{"compound": "Ge2SSe", "space_group": "Pmc21, no. 26", "method": "DFT-LDA", "volume [Å³ per atom]": 20.5}
{"compound": "In2SeS", "system": "ultrathin sheet, two layers, parallel, S over Se", "method": "PBEsol+D3(BJ)", "interlayer binding energy Eb of the two sheets [J m⁻²]": 0.307}
{"compound": "InTe", "system": "sheet, two layers, parallel, Te over Te", "method": "r2SCAN+D3(BJ)", "electron affinity (EA) [eV]": 3.91}
{"compound": "MoGeSi", "space_group": "Cmmm, no. 65", "method": "PET-OMat-S (machine-learned potential)", "volume [Å³ per atom]": 14.4}